Calculated properties

| Formula | Case | Theory | Remark | Water coverage [H2O per nm²] |
|---|---|---|---|---|
| the (011) surface of polar orthorhombic (Pca21) Hf0.5Zr0.5O2 | polar axis c, with water at a chemical potential of -1.5 eV from a free molecule's energy at 0 K, lowest termination found, mean of both sides, with H⁺ taken off on the polarization's positive face and H⁺ added on its negative one | r2SCAN+rVV10 | not checked against measurements | 2.7 |